## niobium(IV) sulfide, neutral point defect Vac(S) in a sheet, 36-atom simulation cell
LDA results
remark: doubtful
work function: 5.55 eV

## TaMoN2(11-20) surface (P63/mmc), 4.4 Å thin film
rev-vdW-DF2 results
work function: 4.22 eV